Computed values

## MnCo₃Al₂Ga₂ in P4mm
MACE-MPA-0 (machine-learned potential) results
E − E(P4/mmm order, 8% unlike pairs): -6.129 meV/atom